GGA-PBE predicts that the point defect Vac_Ti⁰ in WTi (Pm-3m) (32-atom cell, W-rich) has a formation energy of 2.13 eV.
r²SCAN gives the point defect O_N (site 3 of 4) in α-Ge3N4 (1 in 16) a lattice constant a of 8.255 Å, a lattice constant c of 5.983 Å, a mean distance from the doped site to its 3 nearest neighbours of 1.913 Å and a change in volume per atom of 1.847 %.
GGA-PBEsol gives CuInSSe (P3m1) a lattice constant a of 3.994 Å, a lattice constant c of 6.545 Å, a density of 5.315 g/cm³, a mean distance to the nearest neighbour of 2.380 Å and a shortest distance between two atoms of 2.304 Å.
LDA gives Ga3PAsSb(11-20) surface (P3m1) (4.1 Å film) an electron affinity of 3.83 eV.
MACE-MPA-0 (machine-learned potential) gives a neutral Ge vacancy (site 2 of 2) in Ge3SiO8 (C2) (24-atom cell, from the pure elements) a formation energy of 9.07 eV.
GGA-PBE gives the (100) surface of Hf3NbN4 (C2/m) (15.5 Å film) a density of states within about 0.2 eV of the Fermi level of 0.423 states/eV per atom.
GGA-PBEsol gives hexagonal NbSi2(0001) surface (4.4 Å film) a mean distance to the nearest neighbour of 2.564 Å, a distance between the film's outermost nuclei of 2.296 Å and a shortest distance between two atoms of 2.564 Å.
GGA-PBEsol predicts that NiPdGe2 (Pmn21) has a volume of 14.6 Å³/atom.